GFN1-xTB (tight binding) gives rhombohedral InGa3Al2P6 [R3, rhombohedral] an elastic stiffness coefficient c44 of 29.64 GPa. HSE06@PBE predicts that monoclinic SrZrO3 [Cm, monoclinic] (on the lattice of CaZrO3) has a calculated band-gap energy of 5.0 eV.